ωB97M-V//r²SCAN+rVV10 gives the reaction Mo(CO)6 → Mo(CO)5* + CO at a full inhibitor layer of trimethoxy(propyl)silane (bound by Si(nPr)(OMe)3 + H* → SiC5H13O2* + CH4O; 2.8 per nm²) on a-SiO2 with an OH site density of 4.1 sites/nm² (1.45 nm² of surface per supercell) (remark: not checked against measurements; from a constrained structure, not a true saddle; one patch of a glass that a learned potential made; the slab has a lower form) an apparent activation energy relative to the separated reactants of 3.13 eV, a surface reaction barrier starting from the adsorbed state of 3.61 eV and a ΔETS = ETS(with inhibitor) − ETS(without inhibitor), best site on each surface of 2.92 eV.
DD-PBE0 on HSE06 geometries gives interstitial H next to interstitial N in monoclinic HfO2 in P21/c (charge +1, spin 1/2, about C1 symmetry, nucleus: Hf with 7 O at 2.07 to 2.29 Å and 1 N at 2.69 Å, 2.69 Å from the atom with the most spin) (remark: this charge is never the stable one; the isotropic part lacks core polarization) an A_iso(¹⁷⁷Hf) of -6.09 MHz and a dipolar ¹⁷⁷Hf hyperfine coupling constant T (A∥ = a_iso + 2T) of 0.28 MHz.
r²SCAN-D4//ωB97X-D3(BJ) predicts that the gas-phase ion-pair formation e⁻ + Hf(MeCp) → Hf⁺ + MeCp⁻ + e⁻ (remark: not checked against measurements; an atom's spin-orbit lowering may be too small) has a thermodynamic threshold energy at 0 K of 9.24 eV.
RPBE//r²SCAN+rVV10 gives the ligand transfer Cl* + CF3COOH → CF3COO* + HCl, which hands CF3COO to a top Cu atom (originally bonded to 3 Cl) on (110) facet of CuCl (periodic surface cell, 1.60 nm² in area) (remark: r2SCAN+rVV10 missed its lab check on barriers; no saddle was found; the ligand ends on another atom; the whole slab distorted, so it may not be the real surface) an E(TS) − E(adsorbed state) of 0.63 eV.
DFT-HSE06 gives B-substituted wurtzite AlN (12.5% cation-site substitution) (zero external stress, random alloy modelled by one Al42B6N48 SQS) (remark: the same calculation in r2SCAN+rVV10 missed its lab check) a square of the thickness-mode electromechanical coupling factor kt of 5.0 %.
ωB97M-V/SMD//B3LYP-D4 predicts that the aqueous cleavage of the Si-Si bond of SiH2(OH)-SiH2SiH3 (a cluster model of silicon) by HF (3 further explicit waters, etchant at 1 mol/L, associative path) (remark: this method missed its lab check) has a contribution of the gas-phase electronic energy to Δ‡G at T = 25 °C of 77.9 kJ/mol, an implicit solvation term in ΔG‡ (25 °C) of -53.9 kJ/mol, a ΔZPE‡ at 25 °C of 3.4 kJ/mol, a thermal correction to ΔH‡ at 25 °C (ZPE not included) of -0.1 kJ/mol and a contribution of the entropy of activation to ΔG‡ at 25 °C (−TΔS‡) of 47.6 kJ/mol.
transition-state theory on r²SCAN+rVV10 predicts that a single Ir adatom on Ir(111) with Ru in a quarter of its top layer (remark: not checked against measurements; the added element's arrangement is assumed) has a single-path hopping rate in the most favourable direction at 25 °C of 780000 s⁻¹, a single-path hopping rate in the most favourable direction at 100 °C of 1.6e+07 s⁻¹, a single-path hopping rate in the most favourable direction at 250 °C of 4.7e+08 s⁻¹ and a single-path hopping rate in the most favourable direction at 400 °C of 3.1e+09 s⁻¹.
PW6B95-D3(BJ)//ωB97X-D3(BJ) gives the reactant complex of the gas-phase reaction Al(CH3CH(CH3)O)(CH3)2 + Si(OH)(OSiH3)3 → Al(CH3CH(CH3)O)(CH3)(OH) + Si(CH3)(OSiH3)3 (singlet; second reactant: a molecular model of a lone silanol; surface modeled: silica) (remark: not checked against measurements) an enthalpy relative to the separated reactants at 298 K of -99.8 kJ/mol.